First-principles data

At the RPBE level, Sr2ZnN2 in I4/mmm (+2.25% biaxial strain in the (001) plane) (remark: doubtful) shows a directionally averaged hole effective mass (harmonic mean) of 0.839 m₀.